Compound, Space group, System, Theory, Remark, Result
La3Pd4Zn4, "Immm, #71", r2SCAN-optimized geometry with lattice parameters a < b < c, r2SCAN meta-GGA, -, Sharvin conductance per unit area through the (001) plane 0.319 ×10¹⁵ S/m²; Sharvin conductance per unit area through the (100) plane 0.499 ×10¹⁵ S/m²; Sharvin conductance per unit area through the (010) plane 0.395 ×10¹⁵ S/m²; Sharvin conductance per unit area through the (110) plane 0.495 ×10¹⁵ S/m²; Sharvin conductance per unit area through the (101) plane 0.493 ×10¹⁵ S/m²; Sharvin conductance per unit area through the (011) plane 0.381 ×10¹⁵ S/m²
SrAg, "Pnma, #62", r2SCAN-optimized geometry with lattice parameters b < c < a, r2SCAN + SOC, -, Sharvin conductance per unit area through the (111) plane 0.342 ×10¹⁵ S/m²
Hf2Ga3, "Fdd2, #43", "geometry optimized at the r²SCAN level, axis convention c < a < b", HSE06 hybrid DFT, -, Sharvin conductance per unit area through the (001) plane 0.494 ×10¹⁵ S/m²; Sharvin conductance per unit area through the (100) plane 0.345 ×10¹⁵ S/m²; Sharvin conductance per unit area through the (010) plane 0.327 ×10¹⁵ S/m²; Sharvin conductance per unit area through the (110) plane 0.341 ×10¹⁵ S/m²; Sharvin conductance per unit area through the (101) plane 0.457 ×10¹⁵ S/m²; Sharvin conductance per unit area through the (011) plane 0.473 ×10¹⁵ S/m²
tetragonal SnP, -, at the r2SCAN equilibrium geometry, r2SCAN meta-GGA, -, Sharvin conductance per unit area through the (001) plane 0.219 ×10¹⁵ S/m²; Sharvin conductance per unit area through the (100) plane 0.775 ×10¹⁵ S/m²; Sharvin conductance per unit area through the (110) plane 0.672 ×10¹⁵ S/m²; Sharvin conductance per unit area through the (101) plane 0.660 ×10¹⁵ S/m²; Sharvin conductance per unit area through the (111) plane 0.627 ×10¹⁵ S/m²
Li2CdGe, Fm-3m, r2SCAN structure, HSE06 hybrid DFT, the lattice has imaginary phonons at 295 K in one or more functionals, Sharvin conductance per unit area through the (001) plane 0.566 ×10¹⁵ S/m²; Sharvin conductance per unit area through the (110) plane 0.621 ×10¹⁵ S/m²; Sharvin conductance per unit area through the (111) plane 0.626 ×10¹⁵ S/m²
Ni5Al3, "Cmmm, #65", with b the longer of the a and b axes, r2SCAN meta-GGA, not checked against measurements, Sharvin conductance per unit area through the (001) plane 0.654 ×10¹⁵ S/m²; Sharvin conductance per unit area through the (100) plane 0.663 ×10¹⁵ S/m²; Sharvin conductance per unit area through the (010) plane 0.450 ×10¹⁵ S/m²; Sharvin conductance per unit area through the (110) plane 0.580 ×10¹⁵ S/m²; Sharvin conductance per unit area through the (101) plane 0.643 ×10¹⁵ S/m²; Sharvin conductance per unit area through the (011) plane 0.624 ×10¹⁵ S/m²
fluorite-type PtAl2, -, -, r2SCAN + SOC, not checked against measurements, Sharvin conductance per unit area through the (001) plane 0.866 ×10¹⁵ S/m²; Sharvin conductance per unit area through the (110) plane 0.860 ×10¹⁵ S/m²; Sharvin conductance per unit area through the (111) plane 0.896 ×10¹⁵ S/m²; orientation-averaged ballistic conductance per unit area 0.875 ×10¹⁵ S/m²
Sr3Rh8B6, "Fmmm, #69", r2SCAN-optimized geometry with lattice parameters a < b < c, r2SCAN + SOC, -, Sharvin conductance per unit area through the (111) plane 0.337 ×10¹⁵ S/m²
MgAlSi, "Pnma, #62", -, LAK, not checked against measurements, Sharvin conductance per unit area through the (001) plane 0.552 ×10¹⁵ S/m²; Sharvin conductance per unit area through the (100) plane 0.257 ×10¹⁵ S/m²; Sharvin conductance per unit area through the (010) plane 0.648 ×10¹⁵ S/m²; Sharvin conductance per unit area through the (110) plane 0.569 ×10¹⁵ S/m²; Sharvin conductance per unit area through the (101) plane 0.394 ×10¹⁵ S/m²; Sharvin conductance per unit area through the (011) plane 0.611 ×10¹⁵ S/m²
BaZnSi, "P6_3/mmc, #194", at the r2SCAN equilibrium geometry, GGA-PBEsol, -, Sharvin conductance per unit area through the (0001) plane 0.0994 ×10¹⁵ S/m²; Sharvin conductance per unit area through the (10-10) plane 0.199 ×10¹⁵ S/m²; Sharvin conductance per unit area through the (11-20) plane 0.200 ×10¹⁵ S/m²; Sharvin conductance per unit area through the (10-11) plane 0.192 ×10¹⁵ S/m²
BaZnSn, "P6_3/mmc, #194", at the r2SCAN equilibrium geometry, HSE06 hybrid DFT, -, Sharvin conductance per unit area through the (0001) plane 0.0339 ×10¹⁵ S/m²; Sharvin conductance per unit area through the (10-10) plane 0.0603 ×10¹⁵ S/m²; Sharvin conductance per unit area through the (11-20) plane 0.0607 ×10¹⁵ S/m²; Sharvin conductance per unit area through the (10-11) plane 0.0577 ×10¹⁵ S/m²
YPd2Si, "Pnma, #62", "r2SCAN-optimized geometry, lattice parameters a > b > c", GGA-PBEsol, -, Sharvin conductance per unit area through the (111) plane 0.248 ×10¹⁵ S/m²
B31 RhSi, -, -, LAK, not checked against measurements, Sharvin conductance per unit area through the (111) plane 0.311 ×10¹⁵ S/m²; orientation-averaged ballistic conductance per unit area 0.254 ×10¹⁵ S/m²
MAX-phase Zr2InN, -, at the r2SCAN equilibrium geometry, HSE06 hybrid DFT, -, Sharvin conductance per unit area through the (0001) plane 0.410 ×10¹⁵ S/m²; Sharvin conductance per unit area through the (10-10) plane 0.377 ×10¹⁵ S/m²; Sharvin conductance per unit area through the (11-20) plane 0.374 ×10¹⁵ S/m²; Sharvin conductance per unit area through the (10-11) plane 0.388 ×10¹⁵ S/m²
Nb3Be2, "P4/mbm, #127", at the r2SCAN equilibrium geometry, GGA-PBEsol, -, Sharvin conductance per unit area through the (001) plane 0.903 ×10¹⁵ S/m²; Sharvin conductance per unit area through the (100) plane 0.741 ×10¹⁵ S/m²; Sharvin conductance per unit area through the (110) plane 0.693 ×10¹⁵ S/m²; Sharvin conductance per unit area through the (101) plane 0.882 ×10¹⁵ S/m²; Sharvin conductance per unit area through the (111) plane 0.860 ×10¹⁵ S/m²
Sr2Au6Ga3, "R-3c, #167", at the r2SCAN equilibrium geometry, r2SCAN meta-GGA, -, Sharvin conductance per unit area through the (0001) plane 0.263 ×10¹⁵ S/m²; Sharvin conductance per unit area through the (10-10) plane 0.293 ×10¹⁵ S/m²; Sharvin conductance per unit area through the (11-20) plane 0.294 ×10¹⁵ S/m²; Sharvin conductance per unit area through the (10-11) plane 0.296 ×10¹⁵ S/m²